We ran HSE on interstitial oxygen near the interface between amorphous HfO2 and the underlying amorphous SiO2 (1.0 Å into the amorphous HfO2 layer from interface #2, charge-+2 geometry bonded to 2 Hf + 1 O, charge--2 geometry bonded to 2 Hf + 1 Si) (remark: one site in one model; a metastable level; this method missed its lab check) and found that its transition level above valence band of amorphous HfO2 (+2/+1) is 1.62 eV, its transition level below conduction band of amorphous HfO2 (+2/+1) is 3.93 eV, its transition level above valence band of amorphous SiO2 (+2/+1) is 2.10 eV and its transition level below conduction band of amorphous SiO2 (+2/+1) is 5.37 eV.